## Sc8PTe3Se3 (No. 166)
r2SCAN results
wavelength (dip in reflectance): 450 nm
reflectance (dip in reflectance): 25 %